Q: What does ωB97M-V/SMD//B3LYP-D4 with 12 explicit outer waters give for the uncharged aqueous species [TeO(OH)2(H2O)2] (square pyramidal, singlet)?
A: The intrinsic atomic orbital charge summed over the explicit outer waters is -0.01 e.